[DD-r²SCAN] monoclinic hafnium oxide, strontium-hydrogen pair (Sr(Hf)–H(i)), net spin 1 μB at charge 0 and 0 μB at charge -1 (remark: one charge is never the lowest (negative U); the host also self-traps holes; from an extrapolated curve; such barriers missed their lab check, and real ones can be far lower): E_b,p (classical, CC diagram, q = -1 before capture) = 0.00 eV, non-radiative hole-capture barrier by Marcus theory, starting from charge state -1 = 0.00 eV